Calculated properties

With HISS, we obtain for W replacing Ga, with added H, close to the interface of the a-SiO2/a-InGaZnO4 heterostructure, model no. 2 (in the amorphous InGaZnO4, 1.8 Å away from interface 1) (remark: one site in one model; one charge is only metastable; the glass itself may hold the carrier; the passivant doesn't stay bonded at the defect; includes a wider rearrangement of the stack; not checked against measurements) a transition level above valence band of amorphous InGaZnO4 (+1/0) of 4.06 eV.
Calculations on substitutional In on the Hf site neighboring substitutional Y on the Hf site in baddeleyite-type hafnium oxide (charge -1, spin 1/2, about C1 symmetry, nucleus: In with 7 O at 2.08 to 2.50 Å, part of the defect, 2.5 Å from the atom with the most spin) with HSE (remark: this charge is never the stable one) yield a quadrupole coupling eQVzz/h of ¹¹⁵In of 154 MHz, a field-gradient asymmetry η of 0.41, a net spin on the atom (in its Voronoi cell) of -0.002 electrons, a net s spin on the atom (in its PAW sphere) of -0.005 electrons, a net p spin on the atom (in its PAW sphere) of -0.004 electrons and a net d spin on the atom (in its PAW sphere) of 0.004 electrons.
Calculations on the reaction Ga-O-H* + ZrCl4 → Ga-O-ZrCl3* + HCl (next cycle's ligand exchange; following O-H* + GaMe3 → O-GaMe2* + CH4 and then O-GaMe2* + H2O → O-GaMe(OH)* + CH4 and then O-GaMe(OH)* + H2O → O-Ga(OH)2* + CH4; the grafted Ga is bonded to one O and one OH of the surface) on α-cristobalite SiO2(101) surface with 4.9 single silanol groups/nm² (1.63 nm² supercell) with r2SCAN+rVV10 (remark: the starting surface has a lower form; so low a frequency is only rough) yield a lower bound on the transition state's imaginary frequency of 106 cm-1.
With r2SCAN on r2SCAN+rVV10 geometries, we obtain for a C atom (in CH2O; bonded to 2 H and O, and to Ir of the surface) of the adsorbed product of the step OMe* → H2C=O* + H* (earlier: OMe is adsorbed alone) on bare Ir(111) surface (θ = 0.98 nm⁻²) (remark: the product may have lower forms) a Bader charge of C (ground state) of 0.33 e, a Bader charge of C (with the core hole, counting its charge) of -0.54 e and an adsorbate's gain of Bader electrons with the core hole (which overstates the charge transfer) of 0.81.